Calculated properties

perovskite SrTiO<sub>3</sub>:Sc,Nb (1 Sc_Ti + 1 Nb_Ti per 8 f.u.), lowest-energy configuration found, zero stress, space group P1, pseudocubic axes with a ≤ b ≤ c by r2SCAN+rVV10 (remark: not checked against measurements; functionals give different space groups; the cell is polar, so this may be a frozen ferroelectric's response; omits the quantum motion that keeps real SrTiO3 non-polar; includes local shifts around the defects) → ionic polarization from formal charges 11.4 μC/cm²
NaBi in P4/mmm, r2SCAN structure by r2SCAN + Boltzmann transport with a constant relaxation time (remark: this method missed its lab check on Hall coefficients for a constant mean free path; without dispersion, so weakly bound layers or chains may lie too far apart; the lattice has imaginary phonons at 295 K in one or more functionals; a component's sign depends on the scattering that is assumed; so anisotropic that a polycrystal's value can lie far from the mean) → ordinary weak-field Hall coefficient at 295 K (negative if electron-like) (field along a) 1.11 ×10⁻¹⁰ m³/C, ordinary weak-field Hall coefficient at 295 K (negative if electron-like) (field along c) -0.159 ×10⁻¹⁰ m³/C, ordinary weak-field Hall coefficient at 295 K (negative if electron-like) (averaged over directions) 0.690 ×10⁻¹⁰ m³/C
aqueous cleavage of the Sb-O bond of Sb(OH)2-OSb(OH)2 (a cluster model of the native oxide of a III-V compound of Sb) by F⁻, 3 extra explicit H2O, [etchant] = 1 M, associative pathway by B3LYP-D4/C-PCM (remark: this method missed its lab check) → Gibbs energy rise at 25 °C (between the two points that set ωB97M-V's barrier) 56.3 kJ/mol
gas-phase reaction Fe(CO)3 → Fe(CO)2 + CO by a collision-limit estimate on PBE0-D3(BJ) (remark: not checked against measurements) → log10 of an upper bound on the high-pressure rate constant in s⁻¹ (200 °C) 1.4, log10 of an upper bound on the high-pressure rate constant in s⁻¹ (300 °C) 4.2, log10 of an upper bound on the high-pressure rate constant in s⁻¹ (400 °C) 6.1
gaseous (bis(trimethylsilyl)amido)diethylindium (InEt2(hmds)), C atom (bonded to 3 H and Si; C-Si 1.88 Å; one of 4 alike), in the isolated-molecule limit by RPBE ΔSCF on r2SCAN+rVV10 geometries (remark: its lab check passed, but lacked some of these elements) → core-level C 1s binding energy (from the vacuum level, calibrated to one measured line) 289.22 eV, core-level C 1s binding-energy shift (relative to C bonded to 4 H in gaseous CH4) -1.62 eV
the gas-phase dissociative electron attachment e⁻ + TaCl3(OiPr) → TaCl3 + OiPr⁻ by B2GP-PLYP-D3(BJ)//ωB97X-D3(BJ) (remark: not checked against measurements; a ground state's spin is unsure) → thermochemical threshold energy at 0 K 3.02 eV
Hf<sub>0.75</sub>Zr<sub>0.25</sub>O<sub>2</sub>:La (Pca2₁, 12.5% cation-site substitution, 3.12% of O sites vacant for charge balance), zero external stress, one Hf<sub>21</sub>Zr<sub>7</sub>La<sub>4</sub>O<sub>62</sub> SQS supercell, one domain, index 1 for the long axis and 3 for the polar axis, pointing along P relative to fluorite by DFT-PBEsol (remark: not checked against measurements) → piezoelectric constant e31 -1.17 C/m², piezoelectric constant e32 -1.51 C/m², piezoelectric constant e15 0.10 C/m², piezoelectric constant e24 0.53 C/m²
gas-phase reaction GaCl3(NH2Me) → GaCl3 + MeNH2 by a collision-limit estimate on ωB97M-V//PBE0-D3(BJ) (remark: not checked against measurements) → log10 of an upper bound on the high-pressure rate constant in s⁻¹ (200 °C) 1.9, log10 of an upper bound on the high-pressure rate constant in s⁻¹ (300 °C) 4.7, log10 of an upper bound on the high-pressure rate constant in s⁻¹ (400 °C) 6.7
perovskite phase of SrTiO<sub>3</sub>, (001) epilayer with -3% biaxial strain, sp. gr. I4cm by HSE06 on r2SCAN+rVV10 geometries (remark: not checked against measurements) → calculated band gap 3.83 eV
InGaZnO<sub>4</sub> in P2/m, native O interstitial adjacent to a Si substitutional on Ga, Ga and Zn ordered in rows, charge +1, on the O site with 1 Ga at 1.94 Å and 3 In at 2.21 to 2.23 Å, atom: O with 1 O at 1.44 Å, 1 Si at 1.76 Å and 1 In at 2.26 Å, part of the defect by PBEsol ΔSCF on r2SCAN geometries (remark: such values missed their lab check) → core-level O 1s binding-energy shift (relative to the mean over O's sites in the perfect crystal) 2.42 eV
Si<sub>27</sub>C<sub>18</sub>O<sub>45</sub>H<sub>54</sub> supercell representing low-k OSG (SiCOH) with 2 terminal methyls per 3 Si, reaction Si-O + H2O → Si-OH + H-O of one molecule with one Si-O bond, transition state of the reaction at one 1.63 Å bond chosen for a low-energy saddle point, where the Si under attack has 4 O neighbours and the leaving O has 2 Si, its other bond lying at 126° to this one by r2SCAN+rVV10 (remark: the glass is a bond-switching model) → imaginary wavenumber with the rest of the glass held still 821 cm-1, distance from the attacked Si to the leaving O 1.93 Å, distance from the attacked Si to the molecule's O 1.79 Å, distance from the molecule's O to the transferred H 1.16 Å, distance from the leaving O to the transferred H 1.25 Å
pyridine adsorbed on hydroxylated rutile SnO2(110), with 4.7 terminal OH and 4.7 bridging OH per nm², adsorbed without dissociation, 0.78/nm² by r2SCAN+rVV10 → shortest hydrogen bond (O-H···N, from the surface's H to the acceptor) 1.73 Å
reactant-side complex (gas-phase oxidative addition, W(CO)<sub>5</sub> + HCl → WHCl(CO)<sub>5</sub>), spin multiplicity 1 by PBE0-D3(BJ)//ωB97X-D3(BJ) (remark: not checked against measurements) → enthalpy at 298 K relative to the separated reactants -62.3 kJ/mol
amorphous In-Ga-Zn oxide (In:Ga:Zn = 1:2:1), O atom (neighbours Ga at 1.84 Å (which has 4 O), Zn at 1.92 Å (4 O), In at 2.06 Å (5 O); 2.42 Å from the defect) at interstitial H (charge 0; as H on metal; nearest metals Zn at 1.8 Å, Ga at 2.5 Å, Ga at 2.9 Å, Ga at 3.0 Å and Ga at 3.1 Å) by LAK on r2SCAN geometries (remark: a learned potential made the glass; this form is never the stable one in HSE06) → net s spin on the atom (in its PAW sphere) 0.005 electrons, net p spin on the atom (in its PAW sphere) 0.064 electrons
A15 Mo<sub>3</sub>Ga in Pm-3n, at the r2SCAN equilibrium geometry by hybrid DFT (HSE06) → product ρλ of resistivity and mean free path (constant mean free path) 13.1 ×10⁻¹⁶ Ω m²
α-quartz SiO2(0001) with 9.7 geminal silanols per nm², etch step (*O)2SiF2 + HF(g) + H2O(g) → (*O)SiF3 + *OH + H2O(g) (HF breaking the Si-O back bond, with H2O as the proton's relay), 1.44 nm² cell by RPBE//r2SCAN+rVV10 (remark: r2SCAN+rVV10 missed its lab check on barriers; a higher saddle may lie on the way; a lower path may exist; the saddle covers only a later part of the step) → activation barrier (from the adsorbed state) 1.81 eV, transition-state energy (relative to the separated reactants) 0.95 eV
(0001)-oriented 4H-SiC whose topmost Si atoms each carry one OH, etch step (*C)3Si(OH) + HCl(g) → (*C)3SiCl + H2O(g) (HCl replacing OH), simulation cell of 0.98 nm² by r2SCAN+rVV10 (remark: on the hexagonally stacked one of this polytype's two terraces; the saddle may be that of another motion) → zero-point correction to the activation barrier (from the adsorbed state) 0.04 eV, zero-point correction to the transition-state energy (relative to the separated reactants) 0.10 eV
amorphous WO<sub>3</sub> with an OH density of 4.1 nm⁻², as a model of native W oxide, reaction O-H* + Ru(dmpd)2 → O-Ru(dmpd)* + Hdmpd (Ru(dmpd)2 = bis(2,4-dimethylpentadienyl)ruthenium), A = 1.46 nm² per cell by r2SCAN+rVV10 (remark: not checked against measurements; one patch of a glass that a learned potential made) → reaction energy (from the separated reactants to the adsorbed products) -1.38 eV, reaction energy (from the separated reactants to the separated products) -0.25 eV, desorption energy of the gaseous product 1.13 eV
carbon dangling bond (C on a top-layer Si site, with three C neighbors) near the interface between SiO<sub>2</sub> and the polar faces of 4H-SiC (model 4), 0.9 Å into the 4H-SiC from interface 1, the Si face, (0001), of 4H-SiC against SiO2, total charge 0, reaction: C• + H2S → C-SH + H by DFT (r2SCAN) (remark: one path at one site in one model; the released atom ends up bonded, not free; not checked against measurements) → energy of the initial state relative to the neutral dangling bond alone and H2S in the gas 1.17 eV, energy of the transition state relative to the neutral dangling bond alone and H2S in the gas 2.21 eV, energy of the final state relative to the neutral dangling bond alone and H2S in the gas -0.09 eV
free-standing rs-ZnO(110) (bulk space group Fm-3m, thickness of 10 cation layers), pristine surface by r2SCAN+rVV10 (remark: not checked against measurements; the k-mesh can miss a band edge) → electron affinity (from the bulk band edge, mean of both faces) 4.05 eV
amorphous silicon oxyfluoride (SiOF) whose F atomic fraction is 7% (represented by Si<sub>36</sub>F<sub>8</sub>O<sub>68</sub>), reaction Si-F + HF → Si-F + HF of one molecule with one Si-F bond, single representative bond, r = 1.58 Å, attacked Si: r(Si-F) = 1.58 Å, r(Si-O) = 1.60/1.60/1.61 Å, leaving F: bound to 1 Si by rev-vdW-DF2 on r2SCAN+rVV10 geometries (remark: the same calculation in r2SCAN+rVV10 missed its lab check on reaction energies; the glass is a bond-switching model; an exchange, so it measures only a rearrangement of the glass) → reaction energy (from the free gas and the empty glass, with the by-product removed to the gas, negative if favourable) 0.00 eV
hydroxylated monoclinic HfO2(-111), with 2.3 terminal OH and 2.3 bridging OH per nm², band of the O-C stretch of C bonded to Mo and O (the lower in wavenumber of 2 such; one mode per cell) at the reacting site after the step Mo(CO)6 → Mo(CO)5* + CO, 1.3 nm² cell by rev-vdW-DF2 (remark: the product may have lower forms) → mean length of the stretching bonds 1.174 Å
Hf<sub>0.5</sub>Zr<sub>0.5</sub>O<sub>2</sub> (polar orthorhombic, No. 29) doped with In and Ta on 3.12% and 3.12% of the cation sites respectively, 0 GPa, one Hf<sub>15</sub>Zr<sub>15</sub>InTaO<sub>64</sub> quasirandom supercell, lowest of the unconstrained ferroelectric switching paths found, 32 formula units by DFT (LDA) (remark: not checked against measurements) → switching barrier 49.2 meV per formula unit
bare Ru(0001), C atom (in C13H17HfO; bonded to H, 2 C and Hf, and to Ru of the surface; one of 2 alike) of reacted Hf(MeCp)2Me(OMe) (split into C13H17HfO (on Ru) and CH3 (on Ru)), coverage 0.63 per nm² by r2SCAN ΔSCF on r2SCAN+rVV10 geometries (remark: not checked against measurements; other products may be lower) → core-level C 1s binding-energy shift (relative to C bonded to H, 2 C and Hf in gaseous Hf(MeCp)2Me(OMe), 1.41, 1.42 and 2.54 Å from its heavy neighbours, after adding the adsorbate-free surface's work function) -0.09 eV, initial-state part of the C 1s shift (relative to C bonded to H, 2 C and Hf in gaseous Hf(MeCp)2Me(OMe), 1.41, 1.42 and 2.54 Å from its heavy neighbours, after adding the adsorbate-free surface's work function) 2.25 eV, final-state (screening) part of the C 1s shift (relative to C bonded to H, 2 C and Hf in gaseous Hf(MeCp)2Me(OMe), 1.41, 1.42 and 2.54 Å from its heavy neighbours, after adding the adsorbate-free surface's work function) -2.34 eV